{"formula": "K2Cd2OSe2", "sg": "C2/m", "xc": "PBEsol", "bulk modulus [GPa]": 27}
{"formula": "SrMgTi2O6", "sg": "Fm-3m", "xc": "rigid-ion Morse (force field)", "bulk modulus [GPa]": 171}
{"formula": "In2AlAs3", "sg": "Cm", "xc": "PBEsol", "bulk modulus [GPa]": 56}
{"formula": "Cd2Hg2STe3", "sg": "Pmm2", "xc": "PBEsol", "bulk modulus [GPa]": 45}